amorphous SiO$_2$ surface with an F coverage of 4.1 nm⁻², etch step (*O)SiF3 + H(g) → *OH + SiF3(g) (H• breaking the last Si-O back bond, from the O side; once the site has reacted with 2 HF), 1.45 nm² cell, Si site starting with 1.56, 1.57 and 1.57 Å bonds to F and one 1.60 Å bond to O by rev-vdW-DF2//r2SCAN+rVV10 (remark: not checked against measurements; one patch of a glass that a learned potential made; one site of one small amorphous model; the surface is metastable, as it has a lower form) => adsorption energy before reaction (negative if bound) -0.09 eV, overall reaction energy, separated reactants to separated products 0.60 eV
Pd in place of one Ti atom 1.3 Å below the Al-terminated Al3Ti(110) surface by rev-vdW-DF2 => vertical position of Pd above the clean surface's outermost atoms -1.43 Å, off-site relaxation distance of palladium 0.18 Å, shortest Pd–Al distance 2.55 Å, atoms-in-molecules (AIM) charge of palladium -1.66 e, greatest distance moved by a host atom 0.13 Å
gaseous BMe2(OH), name: hydroxydimethylborane by binary-encounter-Bethe (BEB) theory on G0W0 levels//ωB97X-D3(BJ) (remark: this method missed its lab check) => peak total electron-impact ionisation cross-section 10.1 Å²
*(CH₃)₂NNH₂ → *CH₃N(CH₂)NH₂ + *H on NH*-precovered Mo(110), 10.7 NH* nm⁻², lateral cell area: 1.12 nm² by rev-vdW-DF2 (remark: this method missed its lab check on clean surfaces' barriers; it binds differently on the clean surface) => E$_{TS}$(covered) − E$_{TS}$(clean), both relative to the gas phase 1.63 eV
ZrO$_2$(-111) (monoclinic, fluorinated, 18.0 F/nm²), recoil ejection of ZrF from the surface, collective outward-normal kick to ZrF including bridging ligands, 3 Zr-O, 3 Zr-F and 1 F-Zr surface bonds, Zr 2.30 Å below the highest atom, 1.33 nm² cell, 0 K by r2SCAN molecular dynamics (remark: not checked against measurements; may be off, as the trajectory didn't conserve energy well; a weaker kick sends it skimming sideways, and might free it in the end; the threshold for a recoil of one of its atoms alone could be quite different) => threshold recoil energy for ejection of Zr as ZrF$_2$O 17.0 eV
amorphous 2:3:1 indium-gallium-zinc oxide, O atom (bonded to 1 In and 2 Ga; 2.41 Å from the defect) at an O vacancy (charge +2; the missing O was bonded to 2 In and 2 Ga; nearest metals Ga at 2.1 Å, In at 2.3 Å, Ga at 2.4 Å, In at 2.7 Å and Ga at 3.3 Å) by r2SCAN meta-GGA (remark: such values missed their lab check; a learned potential made the glass) => ¹⁷O quadrupolar coupling constant C_Q 5.09 MHz, quadrupole asymmetry parameter η 0.04
CoCl adsorbed on (100)-oriented CoSi with Co/Si termination after predeposition of 13.7 Si atoms/nm², supercell area of 1.17 nm² by optB88-vdW//rev-vdW-DF2 (remark: the same calculation in rev-vdW-DF2 missed its lab check on clean surfaces; the surface itself rearranges; the layer rearranges into a higher form than its reference, and a lower one may exist) => formation energy referenced to solid Co and gas-phase HCl and H$_2$ -1.55 eV, adsorption energy difference from the bare surface (positive if weaker) -0.64 eV
hexagonal gallium nitride, (P$_{\mathrm{N}}$–Mn$_{\mathrm{Ga}}$) defect complex, q = +2, C3v by RPBE at r2SCAN's lattice => d(P–Mn) at the defect 2.127 Å
amorphous 1:3:6 indium-gallium-zinc oxide, Zn atom (bonded to 4 O at 1.88 to 2.04 Å), melt-quench model no. 5, without defects by r2SCAN meta-GGA (remark: such values missed their lab check; a learned potential made the glass) => C_Q (e²qQ/h) of ⁶⁷Zn -20.7 MHz, quadrupole asymmetry parameter η 0.70
WSe2, recoiling Se atom, 2H polytype, bonded to 3 W, 150-atom cell at 0 K, at r2SCAN+rVV10's lattice, kicked about 3° off [000-1], 128° from pointing at a bonded neighbour, on a line that passes 0.2 Å from the W atom 4.9 Å ahead by r2SCAN molecular dynamics => maximum kinetic energy of any atom other than the PKA at a recoil energy of 6.91 eV 1.2 eV, maximum kinetic energy of any atom other than the PKA at a recoil energy of 8.29 eV 1.4 eV, maximum kinetic energy of any atom other than the PKA at a recoil energy of 9.95 eV 1.3 eV, maximum kinetic energy of any atom other than the PKA at a recoil energy of 11.9 eV 0.9 eV, maximum kinetic energy of any atom other than the PKA at a recoil energy of 14.3 eV 1.2 eV, maximum kinetic energy of any atom other than the PKA at a recoil energy of 17.2 eV 1.9 eV
non-crystalline Ga-Zn oxide of metal composition Ga:Zn = 2:1, O atom (bonded to 3 Ga; 3.46 Å from the defect) at an O vacancy holding two H (charge +2; as one H on metal and a hydroxyl; the missing O was bonded to 2 Ga and 2 Zn; nearest metals Ga at 1.7 Å, Ga at 2.3 Å, Zn at 2.4 Å, Zn at 2.5 Å and Ga at 3.5 Å) by r2SCAN meta-GGA (remark: not checked against measurements; a learned potential made the glass; without the cell's charged background, about 0.2 eV higher per unit of positive charge; with the core hole its sign may differ) => O 1s binding energy shift in the initial-state approximation, relative to the O mean in the pristine film 0.51 eV, initial-state O 1s core-level binding energy shift relative to the same atom in the defect-free structure 0.10 eV
non-crystalline Ga-Zn oxide of metal composition Ga:Zn = 1:2, Zn atom (bonded to 4 O; 3.82 Å from the defect) at an O vacancy (charge 0; the missing O was bonded to 4 Zn; nearest metals Zn at 1.7 Å, Zn at 1.8 Å, Zn at 2.0 Å, Zn at 3.1 Å and Zn at 3.3 Å) by HSE06 on r2SCAN geometries (remark: such values missed their lab check; a learned potential made the glass; the sign means little, as η is near 1) => C_Q (e²qQ/h) of ⁶⁷Zn 16.2 MHz
rhombohedral LaAlO3 in R-3c, C on La's site by HSE06 hybrid DFT (remark: this method missed its lab check) => highest stable charge state 1 e
4H-silicon carbide, complex formed by a vanadium-for-silicon substitution and a gallium-for-silicon substitution, global-minimum configuration found for each charge state by DD-r2SCAN (remark: not checked against measurements) => defect relaxation volume in charge state -1 at E$_F$ = E$_{VBM}$ 8.3 Å3, V$_{rel}$ (q = -1, E$_F$ = CBM) 7.8 Å3, strain derivative of the defect formation energy, dE_f/dε, for biaxial tension in the (001) plane, q = -1, E$_F$ at the VBM -227 meV/%, lowest slope of formation energy vs. tensile strain among defect orientations, uniaxial stress along [100], charge -1, Fermi level at the valence band maximum -96 meV/%, formation energy change per unit tensile strain under [100] uniaxial stress, highest value over orientations, q = -1, E$_F$ at the valence band maximum -81 meV/%
gaseous Co(CO)2(NO)(PMe3), name: dicarbonyl(nitrosyl)(trimethylphosphine)cobalt by binary-encounter-Bethe (BEB) theory on G0W0 levels//ωB97X-D3(BJ) (remark: not checked against measurements; spin-contaminated) => k$_{iz}$ (Maxwellian, T$_e$ = 2 eV) 9e-16 m³/s, k$_{iz}$ (Maxwellian, T$_e$ = 3 eV) 5.6e-15 m³/s, k$_{iz}$ (Maxwellian, T$_e$ = 5 eV) 3.3e-14 m³/s, k$_{iz}$ (Maxwellian, T$_e$ = 10 eV) 1.7e-13 m³/s
perovskite phase of KNbO$_3$, (110) film, -2% biaxial strain, Amm2 by DFT (PBEsol) (remark: not checked against measurements) => strain energy relative to the unstrained cell 38.8 meV per formula unit, ⟨σ$_∥$⟩ (tension positive) -5.6 GPa
clean (111) surface of iridium, band of the bend of CH bonded to two C and Ir (mixed with the C-C stretch of CH bonded to two C and Ir; the 3rd highest in wavenumber of 5 such; 2 modes per cell) at the reacting site before the step C5H5* + H* → CpH (earlier: CpH dissociates at a bond to H), 1.0 nm² surface cell by r2SCAN+rVV10 => contrib. of named motion to band 78 %
reactant adduct in the vapor-phase protolysis step Si(OCH$_3$)$_4$ + HCOOH → Si(OCH$_3$)$_3$(OCHO) + CH$_3$OH, spin-zero state by r2SCAN-D4//ωB97X-D3(BJ) (remark: not checked against measurements) => relative enthalpy ΔH at 298 K (isolated reactants taken as zero) -37.6 kJ mol⁻¹
rutile tin dioxide, (H$_{\mathrm{i}}$–N$_{\mathrm{O}}$) defect complex, q = 0, point group Cs by RPBE at r2SCAN's lattice => d(H–N) at the defect 1.030 Å, H···O distance from the defect H atom to the nearest acceptor it points toward 2.029 Å
a free-standing (100) film of 6 cation layers cut from body-centred tetragonal (P42/mnm) ZnO, indexed on a 5.5 × 5.5 × 3.3 Å cell, 2×1 cell, with 2 H2O taken up on each face per 36 Å² cell by r2SCAN+rVV10 (remark: not checked against measurements) => avg. M–OH bond length (surface OH, bound to 3 cations) 2.06 Å, mean net Bader charge of OH bridging 3 cations at the surface -0.65 e, mean cation–H$_2$O bond distance for 1-fold coordinated H$_2$O at the surface 2.08 Å, average Bader charge of surface H$_2$O bonded to 1 cation 0.01 e
non-crystalline In-Zn oxide of metal composition In:Zn = 1:3, O atom (neighbours In at 2.16 Å (which has 5 O), In at 2.21 Å (5 O), In at 2.32 Å (5 O), Zn at 2.48 Å (5 O); 1.65 Å from the defect) at an O vacancy (charge +2; the missing O was bonded to 3 In and 1 Zn; nearest metals In at 2.0 Å, Zn at 2.3 Å, In at 2.4 Å, In at 2.7 Å and In at 3.5 Å), broadened by 1 eV, energy scale aligned to the experimental peak of ZnO by r2SCAN with half a core hole (remark: such values missed their lab check; a learned potential made the glass; includes a lasting rearrangement of the glass) => X-ray absorption onset E$_{onset}$ at the O K edge (0.25 Mb criterion) 530.69 eV, normalized first moment of the O K-edge XAS spectrum over 528–548 eV 537.48 eV, O K-edge NEXAFS peak position (1st of 3) 532.2 eV, O K-edge photoabsorption peak location (no. 2 of 3) 534.8 eV, oxygen K-edge NEXAFS peak position (3rd peak out of 3) 537.9 eV
clean AlN(000-1)-2×2 with Al adatoms, reaction N2H4(g) → N2H3* + H* (dissociative adsorption; N2H3 goes to the Al adatom and H to the N rest atom) at an adatom and the nearest rest atom (bare Al and bare N), 1.00 nm² cell by transition-state theory on ωB97M-V//r2SCAN+rVV10 (remark: r2SCAN+rVV10 missed its lab check on barriers) => log₁₀ of the first-order rate constant for reaction from the adsorbed state, in s⁻¹, at 1100 °C 10.4, log₁₀ of the first-order rate constant for reaction from the adsorbed state, in s⁻¹, at 1350 °C 10.7, log₁₀ of the first-order rate constant for reaction from the adsorbed state, in s⁻¹, at 1600 °C 11.0
tantalum carbide (TaC) in Fm-3m, cubic, lanthanum diffusion by exchange with a vacancy, Ta-site species + V_Ta pair, chemical-potential range cut off by elemental precipitation or spontaneous vacancies, stability against other compounds not imposed by r2SCAN meta-GGA (remark: this method missed its lab check; diffusion in real samples may be far faster) => diffusion activation energy at the equilibrium vacancy concentration under Ta-rich conditions 7.48 eV, diffusion activation energy at the equilibrium vacancy concentration under C-rich conditions 6.85 eV
P on Si's site near the interface of SiO2 on Si(001) (model 3), site in the amorphous SiO$_2$ film, 1.5 Å off interface 2, CN = 4 (O) by TASK (remark: one site in one model; shallow levels aren't counted) => most stable charge state over the full Si bandgap 1 e
cubic Sc2O3 in Ia-3, vacancy of Sc, on the Sc site with 6 O neighbours at a mean 2.12 Å, net spin 1 μB at charge -2 and 0 μB at charge -3 by HISS (remark: one charge is never the lowest (negative U); from an extrapolated curve; such barriers missed their lab check, and real ones can be far lower) => classical barrier for hole capture at charge state -3 (configuration-coordinate diagram) 0.10 eV
Si(100)-(2×1), with one OH and one H on each dimer, and every OH on the same side of the row, band of the Si-H stretch of SiH bonded to three Si (2 modes per cell) at the reacting site after the step O-H* + O-MoO2Cl* → (O)2MoO2* + HCl (earlier: MoO2Cl2 binds at O-H and loses Cl as HCl), 1.2 nm² cell by r2SCAN+rVV10 (remark: the product may have lower forms) => lower end of the band's harmonic frequency range 2174 1/cm, harmonic wavenumber of the highest mode in the band 2181 1/cm
Ti2N in P42/mnm, Rh on N's site by PBEsol on r2SCAN geometries (remark: not checked against measurements) => dissolution energy of Rh with bulk Rh and N$_2$ as reference states 7.14 eV
AlH$_3$F adsorbed on the Al/Ru-terminated RuAl(110) surface by r2SCAN+rVV10//rev-vdW-DF2 (remark: the same calculation in rev-vdW-DF2 missed its lab check; the slab's lower magnetic state isn't used) => formation energy referenced to solid Al and gas-phase HF and H$_2$ -4.28 eV
V2AlC in P63/mmc, Hf on V's site by r2SCAN meta-GGA => Hf site moment, m(Hf) 0 μ_B, trace of the relaxation volume tensor 9.1 Å3, shortest Hf-C interatomic distance 2.17 Å, shortest Hf-Al interatomic distance 2.75 Å
CH$_3$CH$_2$OH* on Ru(0001) at an acac precoverage of 2.5 nm⁻², 1.59 nm² cell, acac: acetylacetonate by rev-vdW-DF2 => d$_{min}$(O–Ru), adsorbate O to surface Ru 2.23 Å, maximum C-H bond length within the adsorbate 1.12 Å, d_C–C of the adsorbed species 1.50 Å, internal C-O bond length of the adsorbate 1.45 Å, internal O-H bond length of the adsorbate 1.00 Å
ligand dissociation over Al-terminated NiAl(100) (*Ni(CH$_3$C(O)CHC(CH$_2$)O) → *Ni + *CH$_3$C(O)CHC(CH$_2$)O) by RPBE//rev-vdW-DF2 (remark: this method puts whole depositions too far uphill) => ΔE of reaction with adsorbates at infinite separation -0.49 eV
monoclinic hafnium oxide, Se$_{\mathrm{O}}$, charge -1, spin 1/2, on the O site with 3 Hf at a mean 2.08 Å, about C1 symmetry, nucleus: Se with 4 Hf at 2.45 to 2.96 Å and 3 O at 2.66 to 2.78 Å, part of the defect, 2.47 Å from the atom with the most spin by PBEsol on HSE06 geometries => spin-up minus spin-down electron count in the atom's Voronoi cell 0.012 electrons